Calculated properties

RbKPb₂S₃ [Cm, monoclinic]; HISS; computed Eg 2.07 eV
AuAlTe₂ [I4̄2d, tetragonal]; vdW-DF2; computed Eg 0.00 eV
Tl₃IBr₂ [Immm, orthorhombic]; r²SCAN; computed Eg 2.40 eV
NaY₂AgSe₄ [P2/m, monoclinic], ε_[010] = -2%, uniaxial; r2SCAN0; computed Eg 3.35 eV